DFT results

r2SCAN meta-GGA gives molybdenum at the Σ5 (310)[001] symmetric tilt grain boundary in fcc iridium (Ir-site substitution, d = 1.8 Å from the GB plane, GB area per solute 0.94 nm²) (remark: this method missed its lab check) an energy change on moving the solute from a substitutional site in bulk Ir to the segregation site of 0.23 eV.